Simulation summary

rVV10 run on monoclinic Pb₄SnGeBr₁₂ [C2/m] finished: hole mass (harmonic mean over directions) = 1.837 m_e, shear modulus (Hill average) = 8.03 GPa, Young's modulus (Hill average) = 21.11 GPa, highest zone-centre vibration of the computed cell = 161.9 cm⁻¹, Poisson's ratio (Hill average) = 0.314
r2SCAN+rVV10 run on orthorhombic Rb₂MgHF₃ [Immm] finished: hole mass (harmonic mean over directions) = 2.236 m_e
r2SCAN+D3(BJ) run on monoclinic In₃GaTeSe₃ [Cm] finished: hole mass (harmonic mean over directions) = 0.127 m_e
r2SCAN+D4 run on tetragonal MgAc₂O₄ [I4/mmm] finished: hole mass (harmonic mean over directions) = 1.442 m_e
PBEsol run on Li2CaMgBr6 [R3] finished: hole mass (harmonic mean over directions) = 0.920 m_e
r2SCAN+D3(BJ) run on monoclinic ZrPt₄S₅Se₅ [Cm] finished: hole mass (harmonic mean over directions) = 2.964 m_e
r²SCAN run on tetragonal HfSiO₄ (hafnium orthosilicate) [I4₁md] finished: hole mass (harmonic mean over directions) = 1.728 m_e
r²SCAN run on monoclinic In₂Ga₂TeSe₂S [Pm] finished: hole mass (harmonic mean over directions) = 0.299 m_e
r²SCAN run on Rb2MgSnTe4 [I-42m] finished: hole mass (harmonic mean over directions) = 0.746 m_e, shear modulus (Hill average) = 10.68 GPa, Young's modulus (Hill average) = 26.62 GPa, elastic constant C11 = 29.89 GPa, elastic constant C12 = 10.11 GPa, elastic constant C13 = 7.84 GPa
GLLB-SC run on InSiTe3, sheet finished: hole mass (harmonic mean over directions) = 0.358 m_e
HSE06 run on tetragonal GaB₄P₄Sb [I4̄] finished: hole mass (harmonic mean over directions) = 0.347 m_e
r2SCAN+D3(BJ) run on rhombohedral ZnTe (zinc telluride) [R3̄m], freestanding sheet, number of layers: 2 finished: hole mass (harmonic mean over directions) = 0.243 m_e
r²SCAN run on Ba3La3YO9 [R3] finished: hole mass (harmonic mean over directions) = 1.555 m_e, energy of mixing from Ba3Y4O9 and Ba3La4O9 in the R3 structure = 17.60 meV/atom
PBEsol+D3(BJ) run on tetragonal SrGaAlS₄ [P4/nbm] finished: hole mass (harmonic mean over directions) = 0.882 m_e
HSE12s run on orthorhombic Rb₂Na₄AsP [Pmm2] (remark: doubtful) finished: hole mass (harmonic mean over directions) = 1.118 m_e
LDA run on trigonal Ca₂PbBr₆ [P3̄1m] (remark: doubtful) finished: hole mass (harmonic mean over directions) = 0.752 m_e
MS0 run on monoclinic Ga₆PAs₅ [C2] finished: hole mass (harmonic mean over directions) = 0.126 m_e
r2SCAN+D3(BJ) run on monoclinic LiH₃O₂ [C2/m] (remark: doubtful) finished: hole mass (harmonic mean over directions) = 3.193 m_e
r2SCAN+rVV10 run on monoclinic ZrSnSe₄ [P2₁/m], freestanding sheet, 1 monolayer finished: hole mass (harmonic mean over directions) = 0.284 m_e
rMS-RPBEl run on orthorhombic Cu₂HgSiS₂Se₂ [Fmm2] finished: hole mass (harmonic mean over directions) = 0.359 m_e
r²SCAN run on orthorhombic IrAsTe [Pca2₁] finished: hole mass (harmonic mean over directions) = 0.345 m_e
r²SCAN run on orthorhombic Ba₂SrSnTe₄ [Amm2] finished: hole mass (harmonic mean over directions) = 0.598 m_e, energy of mixing from Ba3SnTe4 and Sr3SnTe4 in the Pmm2 structure = 12.09 meV/atom
TASK run on Lu2SbPO8 [P-42m] (remark: doubtful) finished: hole mass (harmonic mean over directions) = 3.135 m_e
PBEsol+D3(BJ) run on Cd2Zn2Te3S [Cm] finished: hole mass (harmonic mean over directions) = 0.235 m_e